Computed values

With transition-state theory on rev-vdW-DF2//r2SCAN+rVV10, we obtain for the reaction [C4H9O3P]H* + MoF6 → [C4H9O3P]MoF5* + HF at a full inhibitor layer of butylphosphonic acid (bound by BuPO3H2 → PC4H10O3* + ½ H2; 5.6 per nm²) on bare TiN(100) (1.78 nm² cell, gas at 10 Pa) (remark: not checked against measurements; from a constrained structure, not a true saddle; its electronic state is in doubt; the adsorbed precursor is ionized, so this holds only at about one per cell; with estimated vibrations) an activation energy of the reaction from the adsorbed state, from the local Arrhenius slope at 400 °C of 4.45 eV and a decadic logarithm of the rate coefficient in s⁻¹ for reaction out of the adsorbed state at 400 °C of -22.5.

Calculations on InPd2La2 in #127 (r2SCAN structure) with LAK yield a Sharvin conductance per unit area through the (001) plane of 0.364 ×10¹⁵ S/m², a Sharvin conductance per unit area through the (100) plane of 0.385 ×10¹⁵ S/m², a Sharvin conductance per unit area through the (110) plane of 0.384 ×10¹⁵ S/m², a Sharvin conductance per unit area through the (101) plane of 0.386 ×10¹⁵ S/m² and a Sharvin conductance per unit area through the (111) plane of 0.396 ×10¹⁵ S/m².

With rev-vdW-DF2 on r2SCAN+rVV10 geometries, we obtain for the reaction Si-O + NH3 → Si-NH2 + H-O of one molecule with one Si-O bond in MgSiO3 in non-crystalline form (at one 1.65 Å bond picked for a low transition state, with the attacked Si bonded to 4 O, and the leaving O to 1 Si and 2 Mg at angles of 93° and 113° to the bond) (remark: barely checked against measurements; a learned potential made the glass; other bonds change too; probably about 0.2 eV too low, to judge by coupled cluster on molecules; the search is unsure in glasses with a metal; the highest of 2 saddles) a transition-state energy relative to the gas-phase molecule and pristine glass of 1.03 eV.

Calculations on NbCl5 adsorbed on bare monoclinic ZrO2(-111) (coverage 0.75 per nm², intact) with HSE06-D3//r2SCAN+rVV10 (remark: not checked against measurements) yield a binding energy to the surface (negative if bound) of -3.71 eV.

With LAK on r2SCAN geometries, we obtain for an O atom (bonded to 1 In and 2 Ga; 3.35 Å from the defect) at an O vacancy (charge +2; the missing O was bonded to 1 In and 3 Zn; nearest metals Zn at 1.9 Å, Zn at 2.1 Å, In at 2.6 Å, Zn at 2.9 Å and Ga at 3.3 Å) in amorphous InGaZnO4 (cooled at 270 K/ps) (remark: such values missed their lab check; a learned potential made the glass; includes a lasting rearrangement of the glass) a ¹⁷O quadrupole coupling constant (C_Q) of 4.54 MHz.

With rev-vdW-DF2, we obtain for substitutional Ni on one Si site 5.1 Å below the Si-terminated PtSi(011) surface (axes b < a < c) a Ni height above the topmost atoms of the clean surface of -5.06 Å, a Δr(Ni) relative to the lattice site of 0.25 Å, a Ni–Si nearest-neighbour distance of 2.43 Å, a Ni–Pt nearest-neighbour distance of 2.56 Å, an atoms-in-molecules (AIM) charge of nickel of 0.04 e and a maximum host-atom displacement of 0.36 Å.

With r2SCAN+rVV10//rev-vdW-DF2, we obtain for the reaction Ir(C2H4)(acac)* → Ir(acac)* + C2H4* on Ir(211) (acac: acetylacetonate) (remark: this method puts whole depositions too far uphill) a ΔE_r (each adsorbed species calculated separately) of -0.42 eV.

Calculations on an In atom (with a share of the trapped electrons; neighbours O at 2.07, 2.15 and 2.27 Å; nearest metal Ga at 2.70 Å; 2.58 Å from the defect) at interstitial H (charge -1; as a hydroxyl; nearest metals In at 2.6 Å, Ga at 2.6 Å, In at 2.6 Å, Ga at 2.9 Å and Ga at 3.3 Å) in amorphous In-Ga-Zn-O (In:Ga:Zn = 1:2:1) with r2SCAN ΔSCF (remark: not checked against measurements; a learned potential made the glass; metals trap two of the electrons, and in HSE06 such forms are almost never as stable as charge +1; includes a lasting rearrangement of the glass; without the cell's charged background, about 0.2 eV higher per unit of positive charge) yield an In 3d core-level binding energy shift relative to the In average in the defect-free film of 0.06 eV.